Simulation summary

- CaLaZnIn, (110) film, about 8 Å thick, with Sr for the outermost Ca: r2SCAN workfunction 3.14 eV
- SrPdAl3 (100) surface in I4mm, 10.8 Å film: mBEEF workfunction 3.86 eV
- GdZnPO in R-3m, (11-20) surface, 3.9 Å film: MACE-MPA-0 (machine-learned potential) γ_surf 0.97 J/m²
- Mg6Rh2Pd (10-10) surface in P-3m1, 7.8 Å film: r²SCAN+rVV10 (remark: doubtful: it includes the strain energy of another functional's geometry) γ_surf 1.57 J/m²